DFT results

CaMgAg5 (space group I-4m2) by HSE12s -> density of states within about 0.4 eV of the Fermi energy 0.327 states/eV per atom
Hf3AlN (space group Cmcm) by DFT-HSE06 -> density of states within about 0.4 eV of the Fermi energy 0.373 states/eV per atom
Mg6Ag2Ga (space group P-3m1) by DFT (LDA) (remark: doubtful) -> density of states within about 0.4 eV of the Fermi energy 0.269 states/eV per atom
Ge3C4 (space group Cm) by DFT-r2SCAN -> density of states within about 0.4 eV of the Fermi energy 0.157 states/eV per atom